Task: estimate the r2SCAN result for Cr incorporated on the Si sublattice in cobalt disilicide [Fm-3m] (remark: not checked against measurements).
Answer: formation energy relative to that of Cr's most stable site (extreme Co-rich limit, where a native defect costs no energy) 1.13 eV, formation energy relative to that of Cr's most stable site (extreme Si-rich limit, where a native defect costs no energy) 1.60 eV and formation energy relative to that of Cr's most stable site (chemical potentials midway between their two extremes) 1.36 eV

Q: What does LDA give for Gd-substituted anatase TiO2 with 2 Gd on the Ti sublattice and 1 vacancy on the O sublattice per 12 f.u. (lowest-energy configuration found, zero stress, space group P1, axes of the ideal anatase cell with a ≤ b) (remark: not checked against measurements; the anatase cell is partly reconstructed; an anion lies between two sites, so this means little; includes local shifts around the defects)?
A: The mean polar displacement of Ti along a is 0.044 Å, the mean polar displacement of Ti along b is 0.059 Å, the mean polar displacement of Ti along c is 0.105 Å and the ionic polarization from formal charges is 23.0 μC/cm².

Q: What does rev-vdW-DF2 give for the reaction SiHOH* → SiOH* + H* on Ru(0001) (remark: not checked against measurements; a bond is so stretched that an adsorbate may be little more than its pieces)?
A: The reaction energy (each species adsorbed separately) is -0.17 eV.

Task: estimate the r2SCAN result for an In atom (with a share of the trapped electrons; neighbours O at 2.15, 2.25, 2.29 and 2.31 Å; nearest metal Zn at 2.88 Å; 2.98 Å from the defect) at interstitial H (charge -1; as a hydroxyl; nearest metals Zn at 2.3 Å, Ga at 2.3 Å, Ga at 2.5 Å, Ga at 2.6 Å and Zn at 2.9 Å) in InGaZnO4 in the amorphous state (remark: such values missed their lab check, which had only other elements; a learned potential made the glass; it may ionize in a larger cell; metals trap two of the electrons, and in HSE06 such forms are almost never as stable as charge +1).
Answer: quadrupole coupling C_Q of ¹¹⁵In -265 MHz and field-gradient asymmetry η 0.48